Calculated properties

Compound & Space group & Functional & Result \\
\hline
NbTeI3 & P2/c & r2SCAN+rVV10 shifted to the HSE06 gap & zero-frequency electronic refractive index 2.86; electronic part of the relative permittivity (ε_el) 8.16; n at 589 nm 3.38; long-wavelength refractive-index anisotropy 0.306; double refraction for 589 nm light 0.604; photon energy at which the direct absorption coefficient reaches 1 μm⁻¹ 1.43 eV \\
Sc2AlSn2 & Immm & DFT-r2SCAN & volume per atom 22.5 Å^3/atom \\
CsRbSn2As2 & P3m1 & r2SCAN+rVV10 & volume per atom 34.1 Å^3/atom \\
Ag2ScTe3 & C2/m & r2SCAN+rVV10 & 5p orbital population per Te atom (occupied states) 4.6; E_F-referenced center of mass of the occupied Te 5p partial DOS -2.27 eV \\